Computed values

With hybrid DFT (HSE06), we obtain for Ba2Ga3Al4Ge (space group P-4m2, No. 115) ((001) in-plane biaxial strain of +1.5%) a mean atomic volume of 23.3 Å3/atom.